Computed values

compound & space group & case & functional & remark & result \\
\hline
Y3PS2 & P-3m1 & neutral S-on-P antisite, 24-atom cell & r2SCAN & - & N(E) within ~0.4 eV of E$_{F}$ 0.379 states/eV per atom \\
MnZn$_{2}$AgS$_{4}$ & No. 121 & - & r2SCAN & - & N(E) within ~0.4 eV of E$_{F}$ 0.285 states/eV per atom; DOS spin polarization near E$_{F}$ 95.63 %; largest single-site spin moment (m$_{max}$) 3.975 μB \\
A15 Mo3Sn & Pm-3n & Mg substituting for Mo, 1 in 24 & PBEsol & - & N(E) within ~0.4 eV of E$_{F}$ 0.571 states/eV per atom \\
Mn3PtNi4 & Cmmm & Fe substituting for Pt, 1 in 4 & r2SCAN+rVV10 & - & N(E) within ~0.4 eV of E$_{F}$ 0.564 states/eV per atom; DOS spin polarization near E$_{F}$ -37.77 %; total spin magnetic moment of the cell 60.48 μB; largest single-site spin moment (m$_{max}$) 3.797 μB \\
hexagonal TaB$_{2}$ & - & Sb$_{\mathrm{Ta}}$ center, with 4.17% antimony & r2SCAN & - & N(E) within ~0.4 eV of E$_{F}$ 0.300 states/eV per atom \\
Sn$_{3}$Cu$_{2}$Au & No. 164 & neutral O$_{\mathrm{i}}$ center, 36 atoms per supercell & HSE12 & - & N(E) within ~0.4 eV of E$_{F}$ 0.275 states/eV per atom \\
Ti2AlC MAX phase & P63/mmc & Pt substituting for Ti, 6.25% Pt & r2SCAN+SOC & - & N(E) within ~0.4 eV of E$_{F}$ 0.436 states/eV per atom \\
Pd$_{3}$Se$_{2}$ & No. 146 & - & PBEsol & - & N(E) within ~0.4 eV of E$_{F}$ 0.372 states/eV per atom \\
cubic NbBaO$_{3}$ & - & Re$_{\mathrm{Nb}}$ center, on 1 of 8 sublattice sites & HSE06 & doubtful & N(E) within ~0.4 eV of E$_{F}$ 0.151 states/eV per atom \\
WHfSi & No. 62 & Ir$_{\mathrm{W}}$ center, on 1 of 8 sublattice sites & HSE06 & - & N(E) within ~0.4 eV of E$_{F}$ 0.356 states/eV per atom \\
Mo$_{3}$ZrS$_{5}$Te$_{3}$ & No. 156 & P$_{\mathrm{S}}$ center (site 4 of 5), on 1 of 20 sublattice sites & rVV10 & - & N(E) within ~0.4 eV of E$_{F}$ 0.309 states/eV per atom; total spin magnetic moment of the cell 0.000 μB; largest single-site spin moment (m$_{max}$) 0.000 μB \\
Y$_{2}$PTe & No. 166 & - & GAM & - & N(E) within ~0.4 eV of E$_{F}$ 0.360 states/eV per atom \\
Mn$_{2}$VNb & No. 123 & - & r2SCAN & - & N(E) within ~0.4 eV of E$_{F}$ 0.405 states/eV per atom \\
ordered Sn$_{0.5}$Ge$_{0.5}$ & No. 166 & - & rev-vdW-DF2 & - & N(E) within ~0.4 eV of E$_{F}$ 0.143 states/eV per atom \\
Ni$_{3}$Pt$_{4}$Co$_{3}$Fe$_{6}$ & No. 65 & Cr$_{\mathrm{Fe}}$ center (next to 2 Co, 4 Fe, 2 Ni and 4 Pt), on 1 of 12 sublattice sites & r2SCAN+rVV10 & - & N(E) within ~0.4 eV of E$_{F}$ 0.617 states/eV per atom; DOS spin polarization near E$_{F}$ -41.56 %; total spin magnetic moment of the cell 55.46 μB; largest single-site spin moment (m$_{max}$) 3.228 μB \\
Zr$_{2}$Hf & No. 191 & neutral Hf$_{\mathrm{i}}$ center, 36 atoms per supercell & r2SCAN & - & N(E) within ~0.4 eV of E$_{F}$ 0.854 states/eV per atom \\
WCoGe & P31m & Sb substituting for Ge (9-fold site), 1 in 9 & optB88-vdW & - & N(E) within ~0.4 eV of E$_{F}$ 1.032 states/eV per atom; DOS spin polarization near E$_{F}$ -12.35 %; total spin magnetic moment of the cell 7.093 μB; largest single-site spin moment (m$_{max}$) 0.624 μB \\
HfN & No. 194 & O$_{\mathrm{N}}$ center, on 1 of 16 sublattice sites & r2SCAN+SOC & - & N(E) within ~0.4 eV of E$_{F}$ 0.185 states/eV per atom \\
Ga$_{2}$LaGe$_{2}$ & No. 164 & neutral Va$_{\mathrm{Ga}}$ center, 30 atoms per supercell & PBEsol & - & N(E) within ~0.4 eV of E$_{F}$ 0.328 states/eV per atom \\
Ag$_{3}$PdHf$_{2}$ & No. 99 & neutral Ag$_{\mathrm{Hf}}$ center (next to 9 Ag and 1 Pd), 24 atoms per supercell & optB88-vdW & - & N(E) within ~0.4 eV of E$_{F}$ 0.429 states/eV per atom \\
Ag7Sn & Fm-3m & neutral Ag vacancy (next to 10 Ag and 2 Sn), 32-atom cell & r2SCAN+SOC & - & N(E) within ~0.4 eV of E$_{F}$ 0.280 states/eV per atom \\
Cu3AgGe2S6 & P1 & - & BEEF-vdW & - & N(E) within ~0.4 eV of E$_{F}$ 0.137 states/eV per atom \\
Sc4Ni4Ga3Si & P2/m & - & MS-B86bl & - & N(E) within ~0.4 eV of E$_{F}$ 0.672 states/eV per atom \\
BaTa4O6 & P4/mmm & - & TM & - & N(E) within ~0.4 eV of E$_{F}$ 0.205 states/eV per atom \\
GaAg$_{2}$Ba$_{4}$ & No. 166 & neutral Va$_{\mathrm{Ba}}$ center (5-fold site), 28 atoms per supercell & OFR2 & - & N(E) within ~0.4 eV of E$_{F}$ 0.849 states/eV per atom \\
L12-ordered Pt$_{3}$Cr & - & Co$_{\mathrm{Pt}}$ center, on 1 of 24 sublattice sites & HSE06 & doubtful: the cells may be in different spin or electronic states, so their differences needn't come from the stated change & N(E) within ~0.4 eV of E$_{F}$ 0.545 states/eV per atom; DOS spin polarization near E$_{F}$ 20.23 %; total spin magnetic moment of the cell 29.71 μB \\
Mn$_{2}$MoB$_{4}$ & No. 71 & neutral B$_{\mathrm{Mn}}$ center, 35 atoms per supercell & r2SCAN+rVV10 & - & N(E) within ~0.4 eV of E$_{F}$ 0.353 states/eV per atom; DOS spin polarization near E$_{F}$ -3.65 %; total spin magnetic moment of the cell 18.23 μB; largest single-site spin moment (m$_{max}$) 2.340 μB \\
Ni$_{2}$LaGeN & No. 15 & neutral Va$_{\mathrm{Ge}}$ center, 30 atoms per supercell & r2SCAN & - & N(E) within ~0.4 eV of E$_{F}$ 0.668 states/eV per atom \\
L10 CuNi & No. 123 & Co$_{\mathrm{Ni}}$ center, on 1 of 16 sublattice sites & r2SCAN & - & N(E) within ~0.4 eV of E$_{F}$ 1.096 states/eV per atom; DOS spin polarization near E$_{F}$ -48.73 %; largest single-site spin moment (m$_{max}$) 2.101 μB \\
PtFe$_{4}$Hf & No. 216 & neutral Va$_{\mathrm{Hf}}$ center, 24 atoms per supercell & LDA & - & N(E) within ~0.4 eV of E$_{F}$ 1.146 states/eV per atom; DOS spin polarization near E$_{F}$ -18.92 %; largest single-site spin moment (m$_{max}$) 2.073 μB \\
IrMoSi & No. 62 & Al$_{\mathrm{Si}}$ center, on 1 of 8 sublattice sites & HSE06 & - & N(E) within ~0.4 eV of E$_{F}$ 0.349 states/eV per atom \\
Ti$_{2}$CoSi$_{2}$ & No. 127 & neutral Va$_{\mathrm{Si}}$ center, 30 atoms per supercell & r2SCAN & - & N(E) within ~0.4 eV of E$_{F}$ 0.574 states/eV per atom \\